With PET-OMat-S (machine-learned potential), we obtain for Ag2GeS2Te in Cmc21 a bulk modulus B_0 of 46 GPa.